Calculated properties

At the VASP (mBJ) level, a 20 µm thick 2H-AlGa3N4 layer with a doping concentration of 4 × 10¹⁵ cm⁻³ shows an electrical breakdown voltage of 5860 V, a base-10 logarithm of the tunnel current density at breakdown of -10.8 A/cm², an electric field for an electron ionisation coefficient of 10⁴ cm⁻¹ of 5.10 MV/cm, an electron drift velocity vn at electrical breakdown of 0.806 10⁷ cm/s and an impact ionisation threshold for holes of 5.23 eV. According to r2SCAN, rhombohedral Ti5Ga2C4 [R-3m] has a formation enthalpy of -0.84 eV atom⁻¹. At the r2SCAN+rVV10 level, the (101) surface of orthorhombic barium titanium oxide [Pbcm] (remark: perhaps lowered by a distortion) shows a surface energy γ of 0.85 J/m². According to r2SCAN+rVV10, indium monoarsenide has a magnetization M of 0.00 μB per atom. According to PBE, orthorhombic PtAl [Cmcm] has a mean atomic volume of 15.1 A^3/atom. According to PBE, the (001) surface of CsCaAl6Si2 [P4/mmm] (another cut) has a surface energy γ of 0.48 J/m². According to PBE, tetragonal CsOs4P3 [P4/mmm] has a formation enthalpy of -0.11 eV atom⁻¹. At the r2SCAN level, the (001) surface of Pt2IrGa [P4/nmm] shows a surface energy γ of 1.26 J/m². According to r2SCAN, the (111) surface of AcRh2 [Fd-3m] (another cut) has a surface energy γ of 1.42 J/m². At the r2SCAN level, the (10-13) surface of CoSn-type PtTl shows a surface energy γ of 0.70 J/m². According to r2SCAN, the (110) surface of cubic MgNi2Ga [Fm-3m] (without spin polarization) has an E_vac − EF of 4.28 eV. According to PBE, tetragonal CsCaAl4Ge4 [P4/mmm] has a formation enthalpy of -0.24 eV atom⁻¹. According to a learned potential, on slabs that it relaxed and DFT didn't, LiY3Br2 [P-3m1] (face: (0 0 1)) has a weighted surface energy ⟨γ⟩ from the Wulff construction (slabs optimised with an ML potential, not with DFT) of 0.66 J/m², a Wulff area fraction of the main facet family from slabs relaxed with a machine-learning potential but not with DFT of 32 %, a Wulff shape flatness (MLIP-relaxed slabs, no DFT relaxation) of 1.52, a Wulff shape elongation (MLIP-relaxed slabs, no DFT relaxation) of 1, a sphericity Ψ of the Wulff construction from slabs optimized with a machine-learned interatomic potential and not with DFT of 0.91 and a Wulff area fraction of {001} from slabs relaxed with a machine-learned potential and not with DFT of 32 %. According to r2SCAN+rVV10, orthorhombic SrSi2O5 [Pmn2_1] has a mean atomic volume of 13.7 A^3/atom. At the r2SCAN level, trigonal KYCu2P2 [P-3m1] shows a magnetization M of 0.00 μB per atom. According to r2SCAN, monoclinic ThCo3 [C2/m] (remark: the magnetic order is undecided) has a maximum on-site magnetic moment of 1.52 μ_B, a Js of 0.65 T, a magnitude of the spin polarisation P at the Fermi energy of 35 % and a ferromagnetic stabilization energy relative to the lowest competing magnetic order of 3 meV per magnetic atom.